DFT results

Compound & Case & Functional & Remark & Result \\
\hline
aqueous complexation reaction [In(H2O)6]³⁺ + Br⁻ = [InBr(H2O)5]²⁺ + H2O & - & DLPNO-CCSD(T)/CBS//B3LYP-D4 plus ωB97M-V/SMD solvation with no outer waters & the same calculation in ωB97M-V/SMD missed its lab check; the method's mean absolute error on like measurements is 9.5 log units & common logarithm of the equilibrium binding constant at 25 °C 13.2 \\
stepwise complex formation [PtCl5(H2O)]⁻ + Cl⁻ ⇌ [PtCl6]²⁻ + H2O in water & - & LC-ωPBE-D3(BJ)/SMD//B3LYP-D4 with no outer waters & the same calculation in ωB97M-V/SMD missed its lab check; the method's mean absolute error on like measurements is 8.8 log units & common logarithm of the equilibrium binding constant at 25 °C 8.8 \\
ligand exchange [Ca(H2O)9]²⁺ + C6H4O2²⁻ ⇄ [Ca(C6H4O2)(H2O)6]⁰ + 3 H2O in aqueous medium & ligand, in any protonation state: catecholate & ωB97M-V/SMD//B3LYP-D4 with no outer waters & this method missed its lab check; the method's mean absolute error on like measurements is 8.1 log units & common logarithm of the equilibrium binding constant at 25 °C 16.4; standard Gibbs energy of reaction (Δ_rG°) at 25 °C -93.8 kJ mol⁻¹ \\
reaction [Zn(H2O)6]²⁺ + SO3²⁻ ⇌ [Zn(SO3)(H2O)5] + H2O in aqueous solution & ligand, in any protonation state: sulfite & ωB97M-V/SMD//B3LYP-D4 with no outer waters & this method missed its lab check; the method's mean absolute error on like measurements is 8.1 log units & common logarithm of the equilibrium binding constant at 25 °C 15.1; standard Gibbs energy of reaction (Δ_rG°) at 25 °C -86.1 kJ mol⁻¹ \\
the aqueous equilibrium [In(H2O)6]³⁺ + NO3⁻ ⇌ [In(NO3)(H2O)5]²⁺ + H2O & ligand, in any protonation state: nitrate & LC-ωPBE-D3(BJ)/SMD//B3LYP-D4 with no outer waters & the same calculation in ωB97M-V/SMD missed its lab check; the method's mean absolute error on like measurements is 8.8 log units & common logarithm of the equilibrium binding constant at 25 °C 2.3 \\
aqueous complexation reaction [Mo(H2O)6]³⁺ + Cl⁻ = [MoCl(H2O)5]²⁺ + H2O & - & ωB97M-V/C-PCM//B3LYP-D4 with no outer waters & the same calculation in ωB97M-V/SMD missed its lab check & common logarithm of the equilibrium binding constant at 25 °C 12.7 \\
complex formation equilibrium [Ga(H2O)6]³⁺ + C4H4O5²⁻ ⇄ [Ga(C4H4O5)(H2O)3]⁺ + 3 H2O in aqueous medium & ligand, in any protonation state: L-malate & ωB97M-V/SMD//B3LYP-D4 with no outer waters & this method missed its lab check; the method's mean absolute error on like measurements is 8.1 log units & common logarithm of the equilibrium binding constant at 25 °C 24.2; standard Gibbs energy of reaction (Δ_rG°) at 25 °C -138.1 kJ mol⁻¹ \\
the aqueous equilibrium [Ag(H2O)4]⁺ + CN⁻ ⇌ [Ag(CN)(H2O)] + 3 H2O & ligand, in any protonation state: cyanide & r2SCAN-D4/SMD//B3LYP-D4 with 12 explicit outer waters & the same calculation in ωB97M-V/SMD missed its lab check; the method's mean absolute error on like measurements is 1.9 log units & common logarithm of the equilibrium binding constant at 25 °C 14.1 \\
the aqueous equilibrium [Co(H2O)6]²⁺ + C2H4NO2⁻ ⇌ [Co(C2H4NO2)(H2O)4]⁺ + 2 H2O & ligand, in any protonation state: acetohydroxamate & PBE0-D3(BJ)/SMD//B3LYP-D4 with 12 explicit outer waters & the same calculation in ωB97M-V/SMD missed its lab check; the method's mean absolute error on like measurements is 2.2 log units & common logarithm of the equilibrium binding constant at 25 °C 8.5 \\
aqueous complexation reaction [Al(H2O)6]³⁺ + Cl⁻ = [AlCl(H2O)5]²⁺ + H2O & - & PBE0-D3(BJ)/SMD//B3LYP-D4 with no outer waters & the same calculation in ωB97M-V/SMD missed its lab check; the method's mean absolute error on like measurements is 8.8 log units & common logarithm of the equilibrium binding constant at 25 °C 7.7 \\
ligand exchange [Sn(H2O)5]²⁺ + SO4²⁻ ⇄ [Sn(SO4)(H2O)3]⁰ + 2 H2O in aqueous medium & ligand, in any protonation state: sulfate & r2SCAN-D4/SMD//B3LYP-D4 with 12 explicit outer waters & the same calculation in ωB97M-V/SMD missed its lab check; the method's mean absolute error on like measurements is 1.9 log units & common logarithm of the equilibrium binding constant at 25 °C 1.6 \\
[Fe(H2O)6]³⁺(aq) + SO3²⁻(aq) ⇌ [Fe(SO3)(H2O)5]⁺(aq) + H2O & ligand, in any protonation state: sulfite & PBE0-D3(BJ)/SMD//B3LYP-D4 with 12 explicit outer waters & the same calculation in ωB97M-V/SMD missed its lab check; the method's mean absolute error on like measurements is 2.2 log units & common logarithm of the equilibrium binding constant at 25 °C 11.6 \\
aqueous ligand exchange [AuBr(H2O)3]²⁺ + Br⁻ → [AuBr2(H2O)2]⁺ + H2O & - & LC-ωPBE-D3(BJ)/SMD//B3LYP-D4 with no outer waters & the same calculation in ωB97M-V/SMD missed its lab check; the method's mean absolute error on like measurements is 8.8 log units & common logarithm of the equilibrium binding constant at 25 °C 26.2 \\
formation of [Ga(H2NSO3)(H2O)5]²⁺ from [Ga(H2O)6]³⁺ and H2NSO3⁻ in aqueous solution with release of H2O & ligand, in any protonation state: sulfamate & ωB97M-V/SMD//B3LYP-D4 with 12 explicit outer waters & this method missed its lab check; the method's mean absolute error on like measurements is 1.8 log units & common logarithm of the equilibrium binding constant at 25 °C -1.4; standard Gibbs energy of reaction (Δ_rG°) at 25 °C 8.2 kJ mol⁻¹ \\
the aqueous equilibrium [TiCl(H2O)5]³⁺ + Cl⁻ ⇌ [TiCl2(H2O)4]²⁺ + H2O & - & ωB97M-V/SMD//B3LYP-D4 with 12 explicit outer waters plus a DLPNO-CCSD(T) correction found without them & the same calculation in ωB97M-V/SMD missed its lab check; the method's mean absolute error on like measurements is 2.3 log units & common logarithm of the equilibrium binding constant at 25 °C -2.2 \\
formation of [Fe(C2H3O2)2(H2O)4]⁺ from [Fe(C2H3O2)(H2O)5]²⁺ and C2H3O2⁻ with release of H2O in aqueous solution & ligand, in any protonation state: acetate & ωB97M-V/SMD//B3LYP-D4 with no outer waters & this method missed its lab check; the method's mean absolute error on like measurements is 8.1 log units & common logarithm of the equilibrium binding constant at 25 °C 11.5; standard Gibbs energy of reaction (Δ_rG°) at 25 °C -65.7 kJ mol⁻¹ \\
conversion of aqueous [Ca(H2O)8]²⁺ to [Ca(H3SiO4)(H2O)6]⁺ with uptake of one H3SiO4⁻ and loss of 2 H2O & ligand, in any protonation state: silicate & PBE0-D3(BJ)/SMD//B3LYP-D4 with 12 explicit outer waters & the same calculation in ωB97M-V/SMD missed its lab check; the method's mean absolute error on like measurements is 2.2 log units & common logarithm of the equilibrium binding constant at 25 °C 3.3 \\
[In(H2O)6]³⁺ + C5H5N ⇌ [In(C5H5N)(H2O)5]³⁺ + H2O in water & ligand, in any protonation state: pyridine & PBE0-D3(BJ)/SMD//B3LYP-D4 with no outer waters & the same calculation in ωB97M-V/SMD missed its lab check; the method's mean absolute error on like measurements is 8.8 log units & common logarithm of the equilibrium binding constant at 25 °C 5.0 \\
the aqueous equilibrium [ZnCl(H2O)5]⁺ + Cl⁻ ⇌ [ZnCl2(H2O)2] + 3 H2O & - & ωB97M-V/C-PCM//B3LYP-D4 with no outer waters & the same calculation in ωB97M-V/SMD missed its lab check & common logarithm of the equilibrium binding constant at 25 °C 6.1 \\
stepwise complex formation [SnF5(H2O)]⁻ + F⁻ ⇌ [SnF6]²⁻ + H2O in water & - & r2SCAN-D4/SMD//B3LYP-D4 with 12 explicit outer waters & the same calculation in ωB97M-V/SMD missed its lab check; the method's mean absolute error on like measurements is 1.9 log units & common logarithm of the equilibrium binding constant at 25 °C -0.9 \\
aqueous ligand exchange [CeF(H2O)7]²⁺ + F⁻ → [CeF2(H2O)6]⁺ + H2O & - & ωB97M-V/SMD//B3LYP-D4 with 12 explicit outer waters & this method missed its lab check; the method's mean absolute error on like measurements is 1.8 log units; a structure keeps a stray imaginary mode & common logarithm of the equilibrium binding constant at 25 °C 5.4; standard Gibbs energy of reaction (Δ_rG°) at 25 °C -30.8 kJ mol⁻¹ \\
the aqueous equilibrium [Cu(H2O)6]²⁺ + C3H4N2 ⇌ [Cu(C3H4N2)(H2O)5]²⁺ + H2O & ligand, in any protonation state: pyrazole & ωB97M-V/C-PCM//B3LYP-D4 with no outer waters & the same calculation in ωB97M-V/SMD missed its lab check & common logarithm of the equilibrium binding constant at 25 °C 5.8 \\
reaction [Cu(NH2OH)(H2O)5]²⁺ + NH2OH ⇌ [Cu(NH2OH)2(H2O)4]²⁺ + H2O in aqueous solution & ligand, in any protonation state: hydroxylamine & ωB97M-V/C-PCM//B3LYP-D4 with no outer waters & the same calculation in ωB97M-V/SMD missed its lab check & common logarithm of the equilibrium binding constant at 25 °C 4.6 \\
reaction [Ru(NH3)(H2O)5]²⁺ + NH3 ⇌ [Ru(NH3)2(H2O)4]²⁺ + H2O in aqueous solution & - & ωB97M-V/SMD//B3LYP-D4 with 12 explicit outer waters & this method missed its lab check; the method's mean absolute error on like measurements is 1.8 log units & common logarithm of the equilibrium binding constant at 25 °C 8.6; standard Gibbs energy of reaction (Δ_rG°) at 25 °C -49.0 kJ mol⁻¹ \\